DFT results

Crystal; Symmetry; Case; Theory; Theoretical band gap [eV]; measured
Co₃GaAl₂; P4/mmm, #123; -; r2SCAN; 0.00; -
Ba₂Zn₂SiAl; P6̄m2, #187; -; mBEEF; 0.00; -
SrGaSb; P3m1, #156; -; HSE06; 0.32; -
HfNi₂Si₃; P4̄m2, #115; -; HISS; 0.00; -
TiIrBi; F-43m; -; r2SCAN; 0.91; -
ordered In₀.₂₅Ga₀.₅Al₀.₂₅Sb; P4̄2m, #111; -1% biaxial strain in the (001) plane; CAM-B3LYP; 2.94; -
YScIn₂N₄; Pmm2, #25; -3% uniaxial strain along [001]; evGW0@r2SCAN; 2.48; -
MgTiZnGa; Pmmm, #47; -; HISS; 0.00; -
ErPt₅; P6/mmm, #191; -; r2SCAN; 0.00; -
Nb2Pd; Fmmm; +0.5% biaxial strain in the (100) plane; HSE06; 0.00; -
zinc-blende CdSe; -; -; PBE0; 1.89; band gap 1.7 eV (sphalerite, 300 K, direct)
IrRhPt10; I4/mmm; -; HSEsol; 0.00; -
CaSnF₆; P312, #149; -; PBEsol+D3(BJ); 5.63; -
Ti5MoN6; P-62m; on the lattice of W5MoN6; PBEsol; 0.00; -
ZrPt₂S₃Se₃; Cm, #8; -; r2SCAN+D3(BJ); 0.80; -
Au₂ZnSiS₄; I4̄2m, #121; -; RS-DDH; 1.30; -
Ga₂B₄As₃Sb₃; P3m1, #156; +2% biaxial strain in the (0001) plane; HSE06; 0.70; -
Li₅Ni; P6̄2m, #189; -; HISS+SOC; 0.00; -
NaBC; P6₃/mmc, #194; -; HSE06; 1.69; -
TiPd2Sn; P4/mmm; -; HSE06; 0.00; -
Pb3Ge7; R3m; on the lattice of Sn3Ge7; PBEsol; 0.00; -
CsCl₃; R3̄m, #166; -; r2SCAN; 2.82; -
ordered Hf₀.₅Ti₀.₅N; Pmma, #51; on the lattice of HfMoN2; mBEEF; 0.00; -
ordered Ge₀.₂₅Si₀.₇₅; R3m, #160; -; r2SCAN50; 2.95; -